## F at the Σ7 (21-30) symmetric tilt boundary about [0001] in hcp Ru, areal solute density 1.64 atoms/nm²
DFT (r2SCAN) results
remark: this method missed its lab check
segregation energy from its most stable site in bulk Ru (negative if bound) (most stable site): -2.15 eV